DFT results

At the r2SCAN ΔSCF level, an In atom (neighbours O at 2.14, 2.17, 2.23, 2.31 and 2.34 Å; H at 1.81 Å; nearest metal Zn at 2.75 Å; 1.81 Å from the defect) at interstitial H (charge -1; as H on metal; nearest metals In at 1.8 Å, Zn at 1.8 Å, Zn at 2.8 Å, Zn at 2.9 Å and Zn at 3.0 Å) in amorphous ternary oxide containing indium and zinc in a mole ratio of 1 to 5 (remark: not checked against measurements; a learned potential made the glass; usually not the lowest form at this charge; without the cell's charged background, about 0.2 eV higher per unit of positive charge) shows an In 3d core-level shift (CLS) from the mean In binding energy in the pristine film of -0.45 eV.